Task: estimate the LAK on r2SCAN geometries result for a Zn atom (bonded to 4 O; 3.99 Å from the defect) at an O vacancy (charge 0; the missing O was bonded to 2 In and 1 Zn; nearest metals In at 1.5 Å, In at 1.9 Å, Zn at 2.1 Å, Zn at 3.6 Å and In at 3.6 Å) in amorphous In-Zn-O with In:Zn = 2:1 (remark: such values missed their lab check; a learned potential made the glass; includes a lasting rearrangement of the glass).
Answer: zinc-67 quadrupolar coupling C_Q 33.4 MHz

Task: estimate the r2SCAN meta-GGA result for a Zn atom (bonded to 4 O; 3.93 Å from the defect) at interstitial H (charge -1; as a hydroxyl; nearest metals Zn at 2.5 Å, Zn at 2.5 Å, Zn at 2.6 Å, Zn at 2.6 Å and Zn at 2.9 Å) in amorphous Ga-Zn-O with Ga:Zn = 1:5 (remark: such values missed their lab check; a learned potential made the glass; it may ionize in a larger cell; metals trap two of the electrons, and in HSE06 such forms are almost never as stable as charge +1; includes a lasting rearrangement of the glass).
Answer: zinc-67 quadrupolar coupling C_Q -14.6 MHz and asymmetry parameter η of the electric field gradient tensor 0.63

Q: What does HSE06 on r2SCAN geometries give for a Zn atom (neighbours O at 1.94, 1.96 and 2.03 Å; H at 1.70 Å; nearest metal Zn at 3.00 Å; 1.7 Å from the defect) at an O vacancy holding one H (charge -1; as H on metal; the missing O was bonded to 2 In and 2 Zn; nearest metals Zn at 1.8 Å, In at 2.3 Å, In at 2.4 Å, Zn at 2.7 Å and Zn at 3.6 Å) in amorphous In-Zn-O with In:Zn = 1:5 (remark: such values missed their lab check; a learned potential made the glass; it may ionize in a larger cell; metals trap two of the electrons, and in HSE06 such forms are almost never as stable as charge +1)?
A: The zinc-67 quadrupolar coupling C_Q is 13.1 MHz and the asymmetry parameter η of the electric field gradient tensor is 0.66.

Q: What does LAK on r2SCAN geometries give for a Zn atom (bonded to 5 O; 3.28 Å from the defect) at an O vacancy holding one H (charge +1; as H on metal; the missing O was bonded to 4 Zn; nearest metals Zn at 1.9 Å, Zn at 1.9 Å, Zn at 2.4 Å, Zn at 3.1 Å and Zn at 3.2 Å) in amorphous In-Zn-O with In:Zn = 1:2 (remark: such values missed their lab check; a learned potential made the glass)?
A: The zinc-67 quadrupolar coupling C_Q is 14.0 MHz.

Q: What does r2SCAN meta-GGA give for a Zn atom (bonded to 4 O; 2.10 Å from the defect) at an O vacancy with one H 3.9 Å away (charge -1; as H on metal; the missing O was bonded to 4 Zn; the metals nearest to the vacant site are Zn at 1.6 Å, Zn at 1.8 Å, Zn at 1.9 Å, Zn at 2.1 Å and Zn at 2.9 Å) in amorphous Ga-Zn-O with Ga:Zn = 1:2 (remark: such values missed their lab check; a learned potential made the glass; it may ionize in a larger cell; metals trap two of the electrons, and in HSE06 such forms are almost never as stable as charge +1)?
A: The zinc-67 quadrupolar coupling C_Q is -19.4 MHz and the asymmetry parameter η of the electric field gradient tensor is 0.55.

Task: estimate the HSE06 on r2SCAN geometries result for a Zn atom (bonded to 4 O; 2.35 Å from the defect) at interstitial H (charge -1; as H on metal; nearest metals Zn at 1.6 Å, In at 2.0 Å, Zn at 2.4 Å, Zn at 2.6 Å and Zn at 3.2 Å) in amorphous In-Ga-Zn oxide (In:Ga:Zn = 5:1:6) (remark: such values missed their lab check; a learned potential made the glass; usually not the lowest form at this charge; includes a lasting rearrangement of the glass).
Answer: zinc-67 quadrupolar coupling C_Q -19.8 MHz

Q: What does LAK on r2SCAN geometries give for a Zn atom (with a share of the trapped electrons; neighbours O at 1.91 and 1.96 Å; nearest metal Ga at 2.32 Å; 1.83 Å from the defect) at an O vacancy holding one H (charge -1; as H on metal; the missing O was bonded to 2 Ga and 1 Zn; nearest metals Ga at 1.4 Å, Zn at 1.8 Å, Ga at 2.2 Å, Ga at 3.1 Å and Ga at 3.2 Å) in amorphous Ga-Zn-O with Ga:Zn = 2:1 (remark: such values missed their lab check; a learned potential made the glass; metals trap two of the electrons)?
A: The zinc-67 quadrupolar coupling C_Q is 45.3 MHz and the asymmetry parameter η of the electric field gradient tensor is 0.53.

Q: What does LAK on r2SCAN geometries give for a Zn atom (bonded to 4 O; 2.91 Å from the defect) at interstitial H (charge -1; as a hydroxyl; nearest metals Zn at 2.3 Å, Zn at 2.5 Å, Zn at 2.7 Å, In at 2.7 Å and In at 2.7 Å) in amorphous In-Zn oxide (In:Zn = 1:3) (remark: such values missed their lab check; a learned potential made the glass; it may ionize in a larger cell; metals trap two of the electrons, and in HSE06 such forms are almost never as stable as charge +1)?
A: The zinc-67 quadrupolar coupling C_Q is 30.6 MHz.

Q: What does HSE06 on r2SCAN geometries give for a Zn atom (bonded to 4 O; 2.99 Å from the defect) at an O vacancy (charge 0; the missing O was bonded to 2 Ga and 1 Zn; nearest metals Zn at 1.5 Å, Ga at 1.6 Å, Ga at 2.5 Å, Zn at 3.0 Å and Ga at 3.3 Å) in amorphous Ga-Zn-O with Ga:Zn = 1:1 (remark: such values missed their lab check; a learned potential made the glass)?
A: The zinc-67 quadrupolar coupling C_Q is 39.3 MHz.

Task: estimate the HSE06 on r2SCAN geometries result for a Zn atom (bonded to 4 O at 1.89 to 2.34 Å) in amorphous mixed oxide of indium, gallium and zinc in the atomic proportions 2:3:1 (defect-free, quenched sample 3) (remark: such values missed their lab check; a learned potential made the glass).
Answer: zinc-67 quadrupolar coupling C_Q 30.0 MHz

Task: estimate the r2SCAN meta-GGA result for a Zn atom (bonded to 4 O; 3.64 Å from the defect) at an O vacancy (charge 0; the missing O was bonded to 2 Ga and 1 Zn; nearest metals Ga at 1.2 Å, Ga at 1.6 Å, Zn at 2.5 Å, Ga at 3.1 Å and Ga at 3.3 Å) in amorphous Ga-Zn-O with Ga:Zn = 5:1 (remark: such values missed their lab check; a learned potential made the glass).
Answer: zinc-67 quadrupolar coupling C_Q -16.2 MHz and asymmetry parameter η of the electric field gradient tensor 0.59

Task: estimate the HSE06 on r2SCAN geometries result for a Zn atom (neighbours O at 1.96, 1.98 and 2.05 Å; H at 1.58 Å; nearest metal Zn at 2.87 Å; 1.58 Å from the defect) at interstitial H (charge -1; as H on metal; nearest metals Zn at 1.6 Å, In at 2.2 Å, Zn at 2.6 Å, Ga at 2.7 Å and Ga at 3.1 Å) in amorphous mixed oxide of indium, gallium and zinc in the atomic proportions 1:3:6 (remark: such values missed their lab check; a learned potential made the glass; usually not the lowest form at this charge; includes a lasting rearrangement of the glass).
Answer: zinc-67 quadrupolar coupling C_Q 25.2 MHz and asymmetry parameter η of the electric field gradient tensor 0.52